Simulation summary

## ZnZr/a-HfO2
DFT (r2SCAN) results
remark: a learned potential made the glass; this method failed a lab check: effective work function on HfO₂
effective work function: 3.621 eV

## tetragonal PbTiO3(100) deposited on cubic ThO2(111)
r²SCAN+rVV10 results
work of separation (WoS): 1.23 J m⁻²
shortest interfacial contact distance: 1.82 Å
interface dipole barrier: 0.39 eV